r²SCAN run on Al3Lu (space group Pm-3m, #221), Al–Lu vacancy pair (remark: this method missed its lab check on diffusion in compounds) finished: defect formation energy (effective), E_f^eff, for the on-stoichiometry crystal at 300 °C = 2.64 eV
r²SCAN molecular dynamics run on amorphous SiO2 surface with a free OH density of 1.4 nm⁻², one impact of a neutral 5 eV H atom, incident along the normal, aimed at a point 0.1 Å from the highest Si atom, on a line that passes 1.28 Å from O at the top and 1.96 Å from H 0.1 Å above the top, slab at 0 K, depths below the host's highest atom, negative above it (remark: one trajectory, not a mean; a learned potential made the glass) finished: distance between the projectile and the closest atom at time 13 fs = 1.85 Å, distance between the projectile and the closest atom at time 15.2 fs = 2.40 Å, distance between the projectile and the closest atom at time 17.3 fs = 2.91 Å
RPBE on r²SCAN geometries run on molybdenum phosphide (MoP) (space group P-6m2, #187), Co diffusion via vacancies, replacing molybdenum, with a molybdenum-site vacancy as its partner (remark: not checked against measurements) finished: impurity–vacancy binding energy (positive if attractive) = 0.11 eV
GGA-PBEsol run on (-201) TB in β-Ga2O3 (remark: not checked against measurements) finished: EGB = 0.234 J m⁻²
r²SCAN+rVV10//rev-vdW-DF2 run on reaction Ni(CH3CH(CH3)NC(CH2)NCH(CH3)CH3)(iPr-amd)* → Ni(iPr-amd)* + CH3CH(CH3)NC(CH2)NCH(CH3)CH3* on Si-terminated NiSi2(111), iPr-amd: N,N'-diisopropylacetamidinate (remark: this method puts whole depositions too far uphill) finished: energy of reaction with all species adsorbed separately = -1.52 eV
PBEsol with a finer k-mesh on r²SCAN+rVV10 geometries run on shorted MIM capacitor with a wurtzite AlN(0001) dielectric and Ir(001) electrodes, 8-cation-layer film, fcc Ir electrodes strained to the film's lattice, monodomain, sharp interfaces (remark: the same calculation in r2SCAN+rVV10 missed its lab check; includes any change in the interface's bonding) finished: ΔφBn on switching P from pointing toward the electrode to pointing away from it = -0.50 eV
r²SCAN on HSE06 geometries run on wurtzite gallium nitride, H–Fe defect pair (H_i–Fe_Ga), charge 0, spin 2, about Cs symmetry, nucleus: Ga with 4 N at 1.93 to 1.96 Å, 2.75 Å from the atom with the most spin, mean of 2 alike finished: ⁶⁹Ga quadrupolar coupling constant CQ = -7.29 MHz, atomic spin population (Voronoi partitioning) = 0.001 electrons
HSE06 (relaxed in HSE06) run on N occupying the oxygen site in amorphous 3:1:1 In-Ga-Zn oxide, O site with Ga–O = 1.87 Å and In–O = 2.18, 2.25, 2.30 Å before defect formation, EF = E_CBM, chemical potentials from ½N2 and ½O2 (remark: a learned potential made the glass; not checked against measurements, and a related check on crystals missed; one site in one model) finished: formation energy at charge +1 = 5.95 eV, formation energy at charge 0 = 5.01 eV, formation energy at charge -1 = 3.92 eV
rev-vdW-DF2 run on RuCpEt(CO)2 adsorbed on bare Cu(111), coverage 1.14 per nm², intact (remark: the same calculation in r2SCAN+rVV10 missed its lab check) finished: ΔE_ads (negative means binding) = -0.65 eV
r²SCAN+rVV10 run on initially bare wurtzite ZnO(10-10) slab with 6.0 adsorbed HBr per nm², cell area 1.34 nm² (remark: a rebuilt layer, which a real surface needn't reach; from a provisional projection) finished: ICOHP_avg,before of retained O–Zn back bonds for surface O that ends up bonded to 1 added H = -2.48 eV, mean ICOHP of the intact O–Zn back bonds after modification, for surface O bonded to 1 added H = -1.73 eV
HSE06-D3(BJ)//r²SCAN+rVV10 run on otherwise Cl-covered Si(001)-2×1, reaction SiH3CH3(g) → SiH2CH3* + H* (dissociative adsorption) at the two atoms of one dimer (bare Si and bare Si), 2.36 nm² cell (remark: r2SCAN+rVV10 missed its lab check on barriers) finished: energy barrier measured from the adsorbed state = 0.31 eV, transition-state energy relative to the separated reactants = -0.60 eV, ΔE‡_rev = 2.02 eV
HSE06 ΔSCF on r²SCAN geometries run on baddeleyite-type hafnia, vacancy–C defect pair (V_O–C_O), charge 0, on the O site with 3 Hf at 2.04 to 2.14 Å and the O site with 4 Hf at 2.14 to 2.25 Å, atom: O with 4 Hf at 2.03 to 2.28 Å, 4.1 Å from the defect (remark: such values missed their lab check) finished: O 1s binding energy shift with respect to the corresponding site in the pristine bulk = 0.42 eV, O 1s XPS chemical shift vs. the mean of all oxygen sites in the defect-free crystal = 0.68 eV